{"formula": "interstitial hydrogen in amorphous indium titanium oxide (In:Ti = 5:1)", "case": "155-atom sample no. 2, Fermi level at the conduction band minimum, against ½H2", "xc": "HSE06", "remark": "a learned potential made the glass; not checked against measurements", "formation energy at the most stable site (charge +1) [eV]": -1.31, "formation energy at the most stable site (charge -1, counting only the hydride at -1) [eV]": 0.69, "formation energy at the most stable site (charge -1, as a hydroxyl beside two trapped electrons) [eV]": -0.37}
{"formula": "V_O in a-In-Ga-O (In:Ga = 3:1)", "case": "180-atom sample no. 1, Fermi level at the conduction band minimum, against ½O2", "xc": "HISS", "remark": "a learned potential made the glass; not checked against measurements", "formation energy at the most stable site (charge +2) [eV]": 2.22}
{"formula": "H at an interstitial site in amorphous InGaZnO4 formed by cooling at 3 K/ps", "case": "168-atom sample no. 1, Fermi level at the conduction band minimum, against ½H2", "xc": "HISS", "remark": "a learned potential made the glass; not checked against measurements", "formation energy at the most stable site (charge -1, counting only the hydride at -1) [eV]": 0.38}
{"formula": "interstitial H in amorphous In-Sn oxide (In:Sn = 9:1)", "case": "153-atom sample no. 3, Fermi level at the conduction band minimum, against ½H2", "xc": "HISS", "remark": "a learned potential made the glass; not checked against measurements; includes a lasting rearrangement of the glass", "formation energy at the most stable site (charge -1, as a hydroxyl beside two trapped electrons) [eV]": 0.42}
{"formula": "oxygen vacancy in amorphous In2O3", "case": "180-atom sample no. 6, Fermi level at the conduction band minimum, against ½O2", "xc": "r2SCAN", "remark": "a learned potential made the glass; not checked against measurements", "formation energy at the most stable site (charge +2) [eV]": 1.06}
{"formula": "hydrogen interstitial defect in amorphous In-Si-Zn oxide of metal composition In:Si:Zn = 3:1:2", "case": "145-atom sample no. 1, Fermi level at the conduction band minimum, against ½H2", "xc": "HSE06 (relaxed in HSE06)", "remark": "a learned potential made the glass; not checked against measurements; includes a lasting rearrangement of the glass", "formation energy at the most stable site (charge -1, as a hydroxyl beside two trapped electrons) [eV]": 0.40}
{"formula": "interstitial H in amorphous In-Si oxide (In:Si = 5:1)", "case": "155-atom sample no. 3, Fermi level at the conduction band minimum, against ½H2", "xc": "HSE06", "remark": "a learned potential made the glass; not checked against measurements; includes a lasting rearrangement of the glass", "formation energy at the most stable site (charge -1, as a hydroxyl beside two trapped electrons) [eV]": -0.54}
{"formula": "hydrogen interstitial defect in amorphous In-W-Zn oxide of metal composition In:W:Zn = 3:1:2", "case": "155-atom sample no. 2, Fermi level at the conduction band minimum, against ½H2", "xc": "DD-PBE0", "remark": "a learned potential made the glass; not checked against measurements", "formation energy at the most stable site (charge +1) [eV]": -0.18, "formation energy at the most stable site (charge -1, counting only the hydride at -1) [eV]": -0.33}
{"formula": "interstitial H in amorphous In-Mg oxide (In:Mg = 5:1)", "case": "145-atom sample no. 5, Fermi level at the conduction band minimum, against ½H2", "xc": "HSE06 (relaxed in HSE06)", "remark": "a learned potential made the glass; not checked against measurements", "formation energy at the most stable site (charge +1) [eV]": -1.43, "formation energy at the most stable site (charge -1, counting only the hydride at -1) [eV]": 1.04, "formation energy at the most stable site (charge -1, as a hydroxyl beside two trapped electrons) [eV]": 0.61}
{"formula": "interstitial hydrogen in amorphous indium germanium oxide (In:Ge = 5:1)", "case": "155-atom sample no. 1, Fermi level at the conduction band minimum, against ½H2", "xc": "HISS", "remark": "a learned potential made the glass; not checked against measurements", "formation energy at the most stable site (charge +1) [eV]": -0.78, "formation energy at the most stable site (charge -1, counting only the hydride at -1) [eV]": 0.76, "formation energy at the most stable site (charge -1, as a hydroxyl beside two trapped electrons) [eV]": 0.19}
{"formula": "hydrogen interstitial defect in amorphous In-Ga-Sn oxide of metal composition In:Ga:Sn = 4:1:1", "case": "155-atom sample no. 5, Fermi level at the conduction band minimum, against ½H2", "xc": "DD-PBE0", "remark": "a learned potential made the glass; not checked against measurements", "formation energy at the most stable site (charge +1) [eV]": -1.31, "formation energy at the most stable site (charge -1, counting only the hydride at -1) [eV]": 0.95}
{"formula": "hydrogen interstitial defect in amorphous In-Sn-Zn oxide of metal composition In:Sn:Zn = 4:1:1", "case": "150-atom sample no. 4, Fermi level at the conduction band minimum, against ½H2", "xc": "HISS", "remark": "a learned potential made the glass; not checked against measurements; includes a lasting rearrangement of the glass", "formation energy at the most stable site (charge -1, as a hydroxyl beside two trapped electrons) [eV]": 0.22}
{"formula": "hydrogen interstitial defect in amorphous In-Hf-Zn oxide of metal composition In:Hf:Zn = 3:1:2", "case": "145-atom sample no. 2, Fermi level at the conduction band minimum, against ½H2", "xc": "DD-PBE0", "remark": "a learned potential made the glass; not checked against measurements", "formation energy at the most stable site (charge +1) [eV]": -0.47, "formation energy at the most stable site (charge -1, counting only the hydride at -1) [eV]": 0.32, "formation energy at the most stable site (charge -1, as a hydroxyl beside two trapped electrons) [eV]": 0.22}
{"formula": "interstitial hydrogen in amorphous tin zinc oxide (Sn:Zn = 1:2)", "case": "154-atom sample no. 4, Fermi level at the conduction band minimum, against ½H2", "xc": "HSE06 (relaxed in HSE06)", "remark": "a learned potential made the glass; not checked against measurements; includes a lasting rearrangement of the glass", "formation energy at the most stable site (charge -1, as a hydroxyl beside two trapped electrons) [eV]": 0.14}